Computed values

r2SCAN+rVV10 run on a free-standing (111) film of 8 cation layers cut from polar orthorhombic (Pca21) ZrO2, polar axis c, with 4 × (O replaced by 2 F) on each face per 46 Å² cell (remark: not checked against measurements) finished: mean bond length of F bound to 2 cations (inside the film) = 2.20 Å, mean Bader charge of F bound to 2 cations (inside the film) = -0.79 e
r2SCAN+rVV10 run on free-standing (111) slab of polar orthorhombic (Pca21) Hf0.5Zr0.5O2 with 8 cation layers, polar axis c, Hf and Zr in alternate planes, with 4 × (O replaced by 2 F) on each face per 45 Å² cell (remark: not checked against measurements) finished: mean bond length of F bound to 2 cations (inside the film) = 2.15 Å, mean Bader charge of F bound to 2 cations (inside the film) = -0.79 e
r2SCAN+rVV10 run on free-standing (001) slab of polar orthorhombic (Pca21) HfO2 with 6 cation layers, polar axis c, with 2 HF taken up on each face per 26 Å² cell, faces named by its polarization as cut (remark: not checked against measurements; the film left that phase as it relaxed, and what it became depends on the search) finished: mean d(M–F_2c) at the P⁺ surface = 2.14 Å, mean QTAIM charge of F with 2 nearest-neighbour cations at the polarisation's positive face = -0.77 e, mean d(M–O_3c) at the P⁺ surface = 2.06 Å, mean QTAIM charge of O with 3 nearest-neighbour cations at the polarisation's positive face = -1.29 e, mean metal–OH distance for OH bonded to 2 metal atoms at the positive polar face = 2.14 Å, average Bader charge qB of OH bridging 2 cations on the positively polarised face = -0.66 e